Calculated properties

| compound | symmetry | functional | remark | heat of formation [eV per atom] |
|---|---|---|---|---|
| BaInGaO4 | Imma | r2SCAN+D4 | doubtful: it includes the strain energy of another functional's geometry | -2.17 |
| TaNbO₅ | Cm, monoclinic | MACE-MPA-0 (machine-learned potential) | - | -2.79 |
| VMoFe₂ | P4/mmm, tetragonal | SCAN+rVV10 | doubtful: it includes the strain energy of another functional's geometry | 0.08 |
| Zn₂SiGeP₃Sb | P1, triclinic | r2SCAN+rVV10 | - | -0.21 |